r2SCAN gives Zr2MnRu [Fm-3m] a mean Bader charge (Zr) of 1.29 e, a mean Bader charge (Mn) of -0.55 e and a mean Bader charge (Ru) of -2.03 e.
r2SCAN gives SrIn [Cmcm] an absorption of a small sphere in water (400 to 700 nm) of 31 μm²/μm³ and an absorption of a small sphere in water (700 to 1350 nm) of 5.9 μm²/μm³.
r2SCAN+rVV10 gives TlAuCl3 [C2/m] an elastic constant (C46) of -2.3 GPa.
HSE06 predicts that LaIrF6 [Fm-3m] has a calculated band gap of 4.45 eV.
r2SCAN+rVV10 gives Rb2PdBr3F [Amm2] a mean Bader charge (Rb) of 0.86 e, a mean Bader charge (Pd) of 0.55 e, a mean Bader charge (Br) of -0.51 e and a mean Bader charge (F) of -0.75 e.
r2SCAN+rVV10 predicts that C34H20N2O8 [P-1] has an electrons per atom (filled shells, C 2p) of 2.6, a band centre from the valence band top (filled shells, C 2p) of -5.82 eV, an electrons per atom (filled shells, H 1s) of 0.6, a band centre from the valence band top (filled shells, H 1s) of -6.72 eV, an electrons per atom (filled shells, O 2p) of 4.6 and a band centre from the valence band top (filled shells, O 2p) of -5.03 eV.
r2SCAN+rVV10 predicts that Ba4AgZn [P4/mmm] has a log moment slope with log volume of 2.80 and a hydrostatic bulk modulus of 15.8 GPa.
r2SCAN gives Zr2PtSi2 [C2/m] a formation energy of -1.09 eV/atom.
r2SCAN gives LiNbFeSi [F-43m] a mean Bader basin volume (Li) of 2.7 Å³, a mean Bader basin volume (Nb) of 14.5 Å³, a mean Bader basin volume (Fe) of 14.2 Å³ and a mean Bader basin volume (Si) of 17.2 Å³.
r2SCAN+rVV10 gives SrCuCrTe3 [P2_1/m] a mean Bader charge (Sr) of 1.46 e, a mean Bader charge (Cu) of 0.12 e, a mean Bader charge (Cr) of 1.06 e and a mean Bader charge (Te) of -0.88 e.
r2SCAN predicts that Ni2CuSn4 [R-3m] has a bulk modulus of 101 GPa.
r2SCAN gives Ag2Au3In [Cmmm] a shear modulus of 17.2 GPa, a Young's modulus of 49.1 GPa, a Poisson ratio of 0.43, a density of 14.1 g/cm³, a hydrostatic bulk modulus of 115 GPa and a universal anisotropy index of 3.4.
r2SCAN gives Rh2Pt4Sb [C2/m] an interband ε2 (0.5 eV) of 157, an interband ε2 (0.75 eV) of 101, an interband ε2 (1 eV) of 72, an interband ε2 (1.25 eV) of 49, an interband ε2 (1.5 eV) of 39 and an interband ε2 (2 eV) of 28.
r2SCAN gives LaMgNiGa2 [Imm2] a plasma frequency of 4.25 eV, a rms Fermi velocity of 4.92 ×10⁵ m/s, a resistivity times mean free path of 14.2 ×10⁻¹⁶ Ω m², a lowest plasma frequency of 4.24 eV, a highest plasma frequency of 4.26 eV and a resistivity times mean free path along best axis of 12.9 ×10⁻¹⁶ Ω m².
r2SCAN gives TaNb2Ge6 [C222] a unscreened plasma energy of free electrons of 3.54 eV, a least unscreened plasma energy over polarisations of 3.35 eV, a lowest plasmon of 19.48 eV, a sunlight absorbed by an opaque piece of 45 %, a daylight through a 10 nm film of 12 % and a width of hyperbolic range of 0.00 eV.
r2SCAN predicts that Hf2VPd9 [P4/mmm] has a magnetisation of 0.11 T and a spin polarisation at Fermi level of 62 %.
r2SCAN+rVV10 predicts that BaPt2BiSb [P21/m] has an interband ε2 (0.5 eV) of 52, an interband ε2 (0.75 eV) of 33, an interband ε2 (1 eV) of 25, an interband ε2 (1.25 eV) of 21, an interband ε2 (1.5 eV) of 16 and an interband ε2 (2 eV) of 12.
r2SCAN+rVV10 gives rutile-type CaBr2 [P42/mnm] an electrons per atom (filled shells, Br 4p) of 5.8 and a band centre from the valence band top (filled shells, Br 4p) of -1.36 eV.
r2SCAN+rVV10 gives Li2SeBr6 [P-31m] a mean Bader basin volume (Li) of 3.7 Å³, a mean Bader basin volume (Se) of 15.7 Å³ and a mean Bader basin volume (Br) of 35.1 Å³.
r2SCAN gives PtZn5 [P-62m] an interband ε2 (0.5 eV) of 38, an interband ε2 (0.75 eV) of 42, an interband ε2 (1 eV) of 41, an interband ε2 (1.25 eV) of 26, an interband ε2 (1.5 eV) of 18 and an interband ε2 (2 eV) of 12.
r2SCAN gives Ti2RuPd [P4/mmm] an absorption of a small sphere in water (400 to 700 nm) of 11 μm²/μm³ and an absorption of a small sphere in water (700 to 1350 nm) of 6.7 μm²/μm³.
r2SCAN gives Ti2Nb4C3S3 [C2/c] a states at the Fermi level per eV per atom of its element (Ti 3d) of 0.55, a states at the Fermi level per eV per atom of its element (Nb 4d) of 0.48, a states at the Fermi level per eV per atom of its element (C 2p) of 0.061 and a states at the Fermi level per eV per atom of its element (S 3p) of 0.092.
r2SCAN predicts that HfNiRuAl [F-43m] has a formation energy of -0.69 eV/atom.
r2SCAN predicts that Mn2ZnGa [I4/mmm] has a field gradient Vzz (Mn) of 3.97 ×10²¹ V/m², a field gradient's asymmetry (Mn) of 0.00, a quadrupole coupling size (Mn) of 31.7 MHz, a highest NQR line (Mn) of 9.50 MHz, a field gradient Vzz (Zn) of -2.98 ×10²¹ V/m² and a field gradient's asymmetry (Zn) of 0.00.